DFT results

Rb₂PdC₂ (space group No. 164), (11-20) surface, 10.9 Å slab / LDA (remark: doubtful: it includes the strain energy of another functional's geometry) / surface energy 0.34 J m⁻²
Al₃InAsSb₃ (space group No. 160), (11-20) surface, 4.3 Å slab / HSEsol / computed band gap Eg 1.36 eV
Zr4Mo4S15Br (space group P3m1) / revPBE (remark: doubtful) / density of states within about 0.4 eV of the Fermi energy 0.266 states/eV per atom
2H-LiNbS2 (space group P63/mmc), (11-20) surface, 5.0 Å film / PBEsol / vacuum work function 4.35 eV
InGa₂N₃ (space group No. 8), Al_In defect (site 1 of 2), 1 out of 4 / r2SCAN (remark: doubtful: it includes the strain energy of another functional's geometry) / energy of substitution -3.02 eV
HfZr₂N₄ (space group No. 122) / PBEsol / volume per atom 15.4 Å³/atom
SnSi₂Ge₃ (space group No. 1), Snᵢ× defect, relative to the pure elements, supercell of 24 atoms / PBE (remark: doubtful) / defect formation enthalpy ΔHf 2.63 eV
Bi5SbTe6 (space group P3m1), neutral Te vacancy (site 3 of 6), 36-atom cell, from the pure elements / RPBE+D3 (remark: doubtful: it includes the strain energy of another functional's geometry) / defect formation enthalpy ΔHf 1.77 eV